Cl substituting for Ni at the coincidence interface of NiAl(110) with Ta-terminated WC-type TaN(0001), most stable site, one solute atom per 1.51 nm², matched at 13:20 surface cells, rotated by 16.1°, TaN strained by 1.5% and -0.6% by DFT (r2SCAN) (remark: an idealized interface, with no sites tried inside the TaN) -> d_min(Cl-Ta) at the Cl solute 2.35 angstrom, d_min(Cl-Al) at the Cl solute 2.72 angstrom, d_min(Cl-Ni) at the Cl solute 2.81 angstrom, d_min(Cl-N) at the Cl solute 3.04 angstrom, atomic volume of the Cl solute (Voronoi) 14.9 Å³